compound; system; functional; remark; result
single gas-phase pair of neutral Cl and Y atoms; for the lowest-energy unrestricted determinant found; scalar-relativistic r2SCAN; -; "Nα − Nβ at R = 0.5 Å 0.00; Nα − Nβ at R = 0.6 Å 0.00; Nα − Nβ at R = 0.7 Å 0.00; Nα − Nβ at R = 0.8 Å 0.00; Nα − Nβ at R = 0.9 Å 0.00; Nα − Nβ at R = 1 Å 4"
an isolated pair of neutral Li and Hf atoms; lowest electronic state found, spin-unrestricted; scalar-relativistic r2SCAN; -; "Nα − Nβ at R = 0.9 Å 1; Nα − Nβ at R = 1 Å 1; Nα − Nβ at R = 1.1 Å 1; Nα − Nβ at R = 1.2 Å 1; Nα − Nβ at R = 1.3 Å 1; Nα − Nβ at R = 1.4 Å 1"
single gas-phase pair of neutral Zr and Lu atoms; for the lowest-energy unrestricted determinant found; scalar-relativistic CCSD(T); unlike r2SCAN's; "Nα − Nβ at R = 1.6 Å 1; Nα − Nβ at R = 2.4 Å 1"
an isolated pair of neutral Tc and Ir atoms; lowest electronic state found, spin-unrestricted; scalar-relativistic CCSD(T); unlike r2SCAN's; Nα − Nβ at R = 0.35 Å 2
single gas-phase pair of neutral Rb and Ru atoms; for the lowest-energy unrestricted determinant found; scalar-relativistic r2SCAN; -; "Nα − Nβ at R = 2.4 Å 3; Nα − Nβ at R = 2.6 Å 3"
single gas-phase pair of neutral He and Ba atoms; for the lowest-energy unrestricted determinant found; scalar-relativistic r2SCAN; -; "Nα − Nβ at R = 3 Å 0.00; Nα − Nβ at R = 3.25 Å 0.00; Nα − Nβ at R = 3.5 Å 0.00; Nα − Nβ at R = 4 Å 0.00"
single gas-phase pair of neutral K and Ba atoms; for the lowest-energy unrestricted determinant found; scalar-relativistic r2SCAN; -; "Nα − Nβ at R = 0.8 Å 1; Nα − Nβ at R = 0.9 Å 1; Nα − Nβ at R = 1 Å 3; Nα − Nβ at R = 1.1 Å 5; Nα − Nβ at R = 1.2 Å 3; Nα − Nβ at R = 1.3 Å 3"
single gas-phase pair of neutral Br and Sr atoms; for the lowest-energy unrestricted determinant found; scalar-relativistic LDA; unlike r2SCAN's; Nα − Nβ at R = 1.3 Å 1